First-principles data

* Sc2ZrNi2CuSn3 (space group Imm2): r2SCAN meta-GGA bulk modulus K 108 GPa
* ZnInGaSnAs2P2 (space group P1): r2SCAN meta-GGA ε_elec from r2SCAN 11.20
* BAs (space group P63mc): HSE06 hybrid DFT theoretical band gap 1.91 eV [measured: BAs (cubic, F-43m): band gap = 1.81 eV]
* InTe (space group Fm-3m): r2SCAN+rVV10 modulus of rigidity 16 GPa, modulus of elasticity in tension 44 GPa